crystal	symmetry	theory	net magnetic moment [μB/atom]
Sc2VReC4	P-6m2, hexagonal	r2SCAN meta-GGA	0.00